Calculated properties

SrNi3Ge2 (P63/mmc), r2SCAN structure by GGA-PBEsol -> Fermi velocity averaged over the Fermi surface 5.96 ×10⁵ m/s